compound  space group  case  method  VRH shear modulus G [GPa]  polycrystalline Young's modulus (Hill) [GPa]  second-order elastic constant C11 [GPa]  second-order elastic constant C12 [GPa]  second-order elastic constant C13 [GPa]  second-order elastic constant C33 [GPa]
TaMoW2Co8  P3m1  -  r2SCAN  144.4  373.0  527.4  197.7  177.6  525.2
Ti4InO3  P63/mmc  lattice fixed to that of Ti4InN3  MACE-MPA-0 (machine-learned potential)  58.72  156.2  196.8  102.7  132.1  299.3